Calculated properties

Crystal; Space group; System; Theory; Result
Sc3Ti3Ru2Al4; I4/mmm; -; DFT-PBEsol; lowest optical phonon at the zone centre (negative if imaginary) 125.0 cm⁻¹
tetragonal HfIn2Al; I-4m2, no. 119; -; AM05; lowest optical phonon at the zone centre (negative if imaginary) 75.87 cm⁻¹
cubic MgHfIrZn; F-43m, no. 216; -; optPBE-vdW; lowest optical phonon at the zone centre (negative if imaginary) 99.08 cm⁻¹
Mg3CdS4; P-43m; -1.5% uniaxial strain along [001]; DFT-r2SCAN; "lowest optical phonon at the zone centre (negative if imaginary) 82.46 cm⁻¹; mean lattice thermal conductivity at 300 K 12.34 W/(m K); lattice thermal conductivity across the c axis at 300 K 12.37 W/(m K); lattice thermal conductivity along the c axis at 300 K 12.29 W/(m K); mean lattice thermal conductivity at 300 K with a single isotope of each element 12.78 W/(m K)"